Calculated properties

Crystal  Case  Method  Remark  ΔBE (Hf 4f, Fermi-referenced solid minus vacuum-referenced HfF4 gas) [eV]
metal-insulator-metal stack (monoclinic HfO2(010), Mo(110) electrodes, O excess of 5.6 atoms/nm²)  Hf atom (bonded to 5 O at 1.99 to 2.41 Å and 1 Mo at 3.44 Å; 2.0 Å from the defect's centre; 2.6 Å into the monoclinic HfO2(010) from the electrode's outer plane) at an O vacancy (1.7 Å into the monoclinic HfO2(010) from the electrode's outer plane) in a stack  PBEsol ΔSCF on r²SCAN geometries  atoms' shifts narrowly missed their lab check; one small model of the interface; a final state screened by an electron from the metal, up to 1 eV under the poorly screened one; the oxide's binding energies are probably too high  -9.09